crystal, case, theory, remark, result
the aqueous reaction H3PO4 + Nb(O)(OH)2(ONb(O)(OH)2) → P(O)(OH)2(ONb(O)(OH)2) + Nb(O)(OH)3, "undissociated molecules at 1 mol/L in pure water, no explicit solvent", ωB97M-V/C-PCM//B3LYP-D4, checked against only a few measurements, reaction Gibbs energy ΔrG at 25 °C 7.2 kJ mol⁻¹
reaction Mo(PhEt)2* → Mo(cyclo[C(CHCH3)CHCHCHCHCH])(PhEt)* + H* on Mo(110) precovered with 9.1 O per nm², "1.75 nm² cell, PhEt: ethylbenzene", harmonic transition-state theory on r²SCAN+rVV10//rev-vdW-DF2, "the same calculation in rev-vdW-DF2 missed its lab check on clean surfaces' barriers; includes a transfer of charge that depends on the cell, and is probably overstated", log10(kf/s⁻¹) at 200 °C 7.0; log10(kf/s⁻¹) at 300 °C 8.0; log10(kf/s⁻¹) at 400 °C 8.7